DFT results

K2MgC2O6 [No. 166], neutral C vacancy (VC), 33-atom cell, μi = μi(pure element); r2SCAN meta-GGA (remark: doubtful: it includes the strain energy of another functional's geometry); defect formation enthalpy ΔHf 10.12 eV
Pb3Sn3S4Se2 [No. 156], neutral Pb on the Se site (PbSe) (next to 6 Sn), 36-atom cell, μi = μi(pure element); PET-OMat-S (machine-learned potential); defect formation enthalpy ΔHf 2.29 eV
Y3Mn3S8 [No. 166], neutral S on the Mn site (SMn) (6-fold site), 28-atom cell, μi = μi(pure element); SevenNet-l3i5 (machine-learned potential) (remark: not the ground state); defect formation enthalpy ΔHf 3.38 eV
Rh3IrGe4 [Pm], neutral Ge vacancy (site 4 of 4), 32-atom cell, from the pure elements; r2SCAN meta-GGA; defect formation enthalpy ΔHf 3.13 eV
TlCuTiTe3 [No. 2], neutral Tl on the Te site (TlTe) (next to 3 Ti), 36-atom cell, μi = μi(pure element); DFT-LDA (remark: doubtful: it includes the strain energy of another functional's geometry); defect formation enthalpy ΔHf 1.64 eV
ordered Ge1.75Si0.25C [No. 156], neutral Si on the Ge site (SiGe) (site 5 of 7), 36-atom cell, μi = μi(pure element); r2SCAN meta-GGA; defect formation enthalpy ΔHf -0.52 eV
Nb8Pd [No. 139], neutral Pd on the Nb site (PdNb) (8-fold site), supercell of 27 atoms, under palladium-rich conditions; r2SCAN meta-GGA; defect formation enthalpy ΔHf -0.24 eV
V2TiMoS8 [No. 25], neutral S vacancy (Vac(S)) (next to 2 Ti and 1 V), 24-atom cell, μi = μi(pure element); DFT-LDA (remark: doubtful: it includes the strain energy of another functional's geometry); defect formation enthalpy ΔHf 1.81 eV